| compound | space group | theory | result |
|---|---|---|---|
| Ir1 Pd1 Ti6 | No. 200 | rev-vdW-DF2 | N(E) within ~0.4 eV of EF 1.371 states/eV per atom |
| Co5 Pd3 | No. 139 | LDA | N(E) within ~0.4 eV of EF 1.224 states/eV per atom; spin polarization P close to the Fermi level -64.13 %; largest local spin magnetic moment μ_spin 1.755 μ_B |